First-principles data

According to r2SCAN on r2SCAN+rVV10 geometries, the adsorbed product of the step Si-H* + Hf(NEtMe)4 → Si-Hf(NEtMe)3* + HNEtMe on H-terminated Si$_{0.5}$Ge$_{0.5}$(100)-(2×1) (one H per dimer atom) (coverage = 0.82/nm2) (remark: one random arrangement of the alloy; the product may have lower forms) has a shift of the vacuum level by the adsorbate (relative to the adsorbate-free surface) of -0.88 eV. According to r2SCAN+rVV10//rev-vdW-DF2, CHOH* → COH* + H* on Ru/Si-terminated RuSi(110) with the CsCl structure (remark: not checked against measurements) has a reaction energy (each species adsorbed separately) of 0.14 eV.